First-principles data

[r2SCAN meta-GGA] CuSbTe (space group P213), Br substituting for Te, 1 in 8: substitution energy = -0.12 eV
[r²SCAN+D3(BJ)] NbW3Se8 (space group Pmm2), As substituting for Se (site 2 of 4), 1 in 16: substitution energy = 1.55 eV
[r2SCAN meta-GGA] Ga₂NP (space group No. 160), aluminum on the gallium site (AlGa) (next to 4 N), 1 in 16: substitution energy = -1.62 eV
[r²SCAN+D3(BJ)-ATM] Zr₂N (space group No. 141), oxygen on the nitrogen site (ON), 1 in 10: substitution energy = -1.60 eV
[r2SCAN meta-GGA] AgZrPO5 (space group C2/c), As substituting for P, 1 in 4: substitution energy = 3.91 eV
[HSE06 hybrid DFT] Ta₂Si (space group No. 140), bismuth on the silicon site (BiSi), 1 in 8: substitution energy = 5.02 eV
[SCAN+rVV10] Rb2TiCl4Br2 (space group I4/mmm), Se substituting for Cl, 1 in 16 (remark: doubtful: it includes the strain energy of another functional's geometry): substitution energy = 2.79 eV
[DFT-LDA] ordered SnS₀.₅Se₀.₅ (space group No. 160), indium on the tin site (InSn) (next to 3 S), 1 in 14 (remark: doubtful: it includes the strain energy of another functional's geometry): substitution energy = -0.01 eV